1. tetragonal PdIr9W2 (space group P4/mmm): r²SCAN Bader volume averaged over W sites 11.7 Å3, Bader volume averaged over Ir sites 15.2 Å3, Bader volume averaged over Pd sites 13.4 Å3
2. monoclinic SbAs (antimony arsenide) (space group C2/m): r2SCAN+rVV10 Bader volume averaged over Sb sites 28.9 Å3, Bader volume averaged over As sites 25.8 Å3
3. orthorhombic W2Gd2O9 (space group Cmcm): r²SCAN Bader volume averaged over Gd sites 14.5 Å3, Bader volume averaged over W sites 8.9 Å3, Bader volume averaged over O sites 13.0 Å3
4. orthorhombic Cu4CaS3 (space group Cmcm): r²SCAN Bader volume averaged over Ca sites 13.9 Å3, Bader volume averaged over Cu sites 12.0 Å3, Bader volume averaged over S sites 22.9 Å3
5. monoclinic NiCu2F9 (space group C2): r2SCAN+U Bader volume averaged over Cu sites 6.8 Å3, Bader volume averaged over Ni sites 6.9 Å3, Bader volume averaged over F sites 14.0 Å3
6. monoclinic ordered Rb1.5K0.5TlF3 (space group C2/m): r²SCAN Bader volume averaged over Rb sites 25.5 Å3, Bader volume averaged over K sites 19.9 Å3, Bader volume averaged over Tl sites 29.6 Å3, Bader volume averaged over F sites 17.1 Å3
7. cubic FeCo4CuSe8 (space group F-43m): r²SCAN Bader volume averaged over Cu sites 15.1 Å3, Bader volume averaged over Co sites 10.3 Å3, Bader volume averaged over Fe sites 13.7 Å3, Bader volume averaged over Se sites 22.6 Å3
8. LaYPd2In4 (space group Amm2): r²SCAN Bader volume averaged over La sites 22.9 Å3, Bader volume averaged over Y sites 17.6 Å3, Bader volume averaged over Pd sites 23.5 Å3, Bader volume averaged over In sites 24.0 Å3
9. monoclinic BiAuPd3 (space group P21/m): r²SCAN Bader volume averaged over Pd sites 16.5 Å3, Bader volume averaged over Au sites 18.4 Å3, Bader volume averaged over Bi sites 19.1 Å3
10. rhombohedral In6NiMgBa2 (space group R-3m): r²SCAN Bader volume averaged over Ba sites 32.1 Å3, Bader volume averaged over Mg sites 9.0 Å3, Bader volume averaged over Ni sites 16.6 Å3, Bader volume averaged over In sites 33.2 Å3
11. monoclinic Lu2YbPo4 (space group P2/m): r2SCAN+rVV10 Bader volume averaged over Yb sites 18.2 Å3, Bader volume averaged over Lu sites 16.7 Å3, Bader volume averaged over Po sites 47.5 Å3
12. Ca2CoIrO6 (space group P21/c): r2SCAN+U Bader volume averaged over Ca sites 11.2 Å3, Bader volume averaged over Co sites 8.6 Å3, Bader volume averaged over Ir sites 10.5 Å3, Bader volume averaged over O sites 12.2 Å3
13. C13H10ClNO2 (space group P1): r2SCAN+rVV10 Bader volume averaged over C sites 9.0 Å3, Bader volume averaged over H sites 6.1 Å3, Bader volume averaged over O sites 18.0 Å3, Bader volume averaged over N sites 11.4 Å3, Bader volume averaged over Cl sites 29.8 Å3
14. tetragonal GaPt4Mg3 (space group I4/mmm): r²SCAN Bader volume averaged over Mg sites 5.1 Å3, Bader volume averaged over Pt sites 23.7 Å3, Bader volume averaged over Ga sites 11.6 Å3
15. orthorhombic ZnSr2As2 (space group Ibam): r2SCAN+rVV10 Bader volume averaged over Sr sites 20.4 Å3, Bader volume averaged over Zn sites 14.4 Å3, Bader volume averaged over As sites 38.8 Å3
16. Mg3N2 (space group P63/mmc): r²SCAN Bader volume averaged over Mg sites 5.4 Å3, Bader volume averaged over N sites 23.2 Å3
17. Ti6MnAs2 (space group P-62m): r²SCAN Bader volume averaged over Ti sites 12.1 Å3, Bader volume averaged over Mn sites 22.0 Å3, Bader volume averaged over As sites 23.8 Å3
18. tundrite Na2Ce2TiSiO12C2: r2SCAN+U Bader volume averaged over Na sites 8.5 Å3, Bader volume averaged over Ce sites 17.1 Å3, Bader volume averaged over Ti sites 6.8 Å3, Bader volume averaged over Si sites 2.8 Å3, Bader volume averaged over C sites 3.0 Å3, Bader volume averaged over O sites 14.6 Å3
19. monoclinic IrY2GeSi (space group C2/m): r²SCAN Bader volume averaged over Y sites 16.0 Å3, Bader volume averaged over Ir sites 24.8 Å3, Bader volume averaged over Ge sites 27.5 Å3, Bader volume averaged over Si sites 15.6 Å3
20. YSc2Se3 (space group Immm): r²SCAN Bader volume averaged over Y sites 15.6 Å3, Bader volume averaged over Sc sites 11.9 Å3, Bader volume averaged over Se sites 30.1 Å3
21. monoclinic AgCsPSe3 (space group P21/c): r2SCAN+rVV10 Bader volume averaged over Cs sites 37.7 Å3, Bader volume averaged over Ag sites 23.5 Å3, Bader volume averaged over P sites 14.7 Å3, Bader volume averaged over Se sites 33.6 Å3
22. triclinic Pu3MgRb2O12 (space group P-1): r2SCAN+U Bader volume averaged over Rb sites 30.9 Å3, Bader volume averaged over Mg sites 4.6 Å3, Bader volume averaged over Pu sites 13.5 Å3, Bader volume averaged over O sites 16.4 Å3
23. monoclinic CuPtSr2 (space group P21/m): r²SCAN Bader volume averaged over Sr sites 21.5 Å3, Bader volume averaged over Pt sites 37.5 Å3, Bader volume averaged over Cu sites 28.0 Å3
24. Sn3GeS4 (space group Pm): r2SCAN+rVV10 Bader volume averaged over Sn sites 22.4 Å3, Bader volume averaged over Ge sites 18.9 Å3, Bader volume averaged over S sites 25.8 Å3
25. tetragonal Sn2AuCuBa (space group I-4m2): r²SCAN Bader volume averaged over Ba sites 27.3 Å3, Bader volume averaged over Cu sites 18.7 Å3, Bader volume averaged over Au sites 27.1 Å3, Bader volume averaged over Sn sites 27.1 Å3
26. monoclinic C5H8NO4Tl (space group P21): r2SCAN+rVV10 Bader volume averaged over Tl sites 30.6 Å3, Bader volume averaged over C sites 6.6 Å3, Bader volume averaged over O sites 16.3 Å3, Bader volume averaged over N sites 12.6 Å3, Bader volume averaged over H sites 4.9 Å3
27. tetragonal BiAg2SrSb (space group P4/nmm): r2SCAN+rVV10 Bader volume averaged over Sr sites 21.4 Å3, Bader volume averaged over Ag sites 23.7 Å3, Bader volume averaged over Bi sites 32.4 Å3, Bader volume averaged over Sb sites 32.5 Å3
28. tetragonal ZnCuIrTi (space group I-4m2): r²SCAN Bader volume averaged over Ti sites 9.3 Å3, Bader volume averaged over Ir sites 21.0 Å3, Bader volume averaged over Cu sites 12.5 Å3, Bader volume averaged over Zn sites 11.8 Å3
29. monoclinic Bi3Pt2Sb (space group P21): r2SCAN+rVV10 Bader volume averaged over Pt sites 23.7 Å3, Bader volume averaged over Bi sites 25.6 Å3, Bader volume averaged over Sb sites 24.2 Å3
30. orthorhombic Ca3SiO (space group Imma): r²SCAN Bader volume averaged over Ca sites 14.1 Å3, Bader volume averaged over Si sites 46.3 Å3, Bader volume averaged over O sites 15.2 Å3
31. hexagonal In3PtPd2Sc3 (space group P-62m): r²SCAN Bader volume averaged over Sc sites 11.8 Å3, Bader volume averaged over Pd sites 25.6 Å3, Bader volume averaged over Pt sites 24.4 Å3, Bader volume averaged over In sites 21.5 Å3
32. Sr2MgPd4Al3 (space group P-4m2): r²SCAN Bader volume averaged over Sr sites 18.7 Å3, Bader volume averaged over Mg sites 7.1 Å3, Bader volume averaged over Pd sites 31.4 Å3, Bader volume averaged over Al sites 11.7 Å3